Mg3ZnO4 [P3m1], +3% (11-20) biaxial strain | PBEsol | strain component in the direction normal to (11-20): -2.728 %
LaLuAl2O6 [P-3m1], +2.25% (11-20) biaxial strain | r²SCAN | strain component in the direction normal to (11-20): -2.694 %
Li2TaNbO6 [R3], +1.5% (11-20) biaxial strain | PBEsol | strain component in the direction normal to (11-20): -0.917 %
Ta2NbCrN4 [P3m1], -1.5% (11-20) biaxial strain | PBE | strain component in the direction normal to (11-20): 1.751 %
Na2Hf3Cl8 [R3m], +1.5% (11-20) biaxial strain | r²SCAN | strain component in the direction normal to (11-20): -0.846 %
InScO3 [P3m1], +2.4% (11-20) biaxial strain | r²SCAN | strain component in the direction normal to (11-20): -2.139 %
Pt2Si3C3Sn2 [P3m1], +1.2% (11-20) biaxial strain | rVV10 | strain component in the direction normal to (11-20): -1.172 %
δ-Pd2Al3, -3% (11-20) biaxial strain | PBEsol | strain component in the direction normal to (11-20): 2.391 %
Cd3Zn2Se5 [R3m], +1.5% (11-20) biaxial strain | r²SCAN | strain component in the direction normal to (11-20): -1.356 %
beta-quartz silicon(IV) oxide, -2.4% (11-20) biaxial strain | PBEsol | strain component in the direction normal to (11-20): 2.526 %
TiVC2 [R-3m], -2% biaxial strain in the (11-20) plane | PBE | strain component in the direction normal to (11-20): 1.142 %
CdZnS2 [P3m1], +3% biaxial strain in the (11-20) plane | PBEsol | strain component in the direction normal to (11-20): -2.735 %
Hf3Sn3N8 [R-3m], +1% (11-20) biaxial strain | PBEsol | strain component in the direction normal to (11-20): -0.648 %
GeBiSb3Te7 [P3m1], -3% (11-20) biaxial strain | rev-vdW-DF2 | strain component in the direction normal to (11-20): 1.830 %
WMoN2 [P-3m1], +2% (11-20) biaxial strain | r²SCAN | strain component in the direction normal to (11-20): -1.447 %
GaAlP2 [P3m1], +1.2% biaxial strain in the (11-20) plane | PBE | strain component in the direction normal to (11-20): -0.648 %
TiNbW2Co8 [P3m1], +0.75% (11-20) biaxial strain | PBEsol | strain component in the direction normal to (11-20): -0.548 %
W2MoReS8 [P3m1], -0.8% (11-20) biaxial strain | PBE+D3(BJ) | strain component in the direction normal to (11-20): 0.191 %
beta-disodium disulfide [P63/mmc], -1.5% (11-20) biaxial strain | PBEsol | strain component in the direction normal to (11-20): 0.989 %
Mg2CeCu9 [P63/mmc], -2% (11-20) biaxial strain | LDA | strain component in the direction normal to (11-20): 1.896 %
wurtzite gallium mononitride, +1.5% (11-20) biaxial strain | PBEsol (remark: doubtful) | strain component in the direction normal to (11-20): -0.910 %
B2NP [R3m], +1.6% (11-20) biaxial strain | PBEsol | strain component in the direction normal to (11-20): -0.692 %
HfNi2Sb [P63/mmc], +1.5% (11-20) biaxial strain | PBE | strain component in the direction normal to (11-20): -1.486 %
TiO2 [P6222], -4.5% biaxial strain in the (11-20) plane | PBEsol | strain component in the direction normal to (11-20): 5.834 %